Calculated properties

* Ti₈Mo₂NiPt (I4/mmm): r²SCAN+rVV10 (remark: doubtful: the cell and its end members may not have kept one structure) energy of mixing from Ti4MoNi and Ti4MoPt in the P4/mmm structure -4.576 meV/atom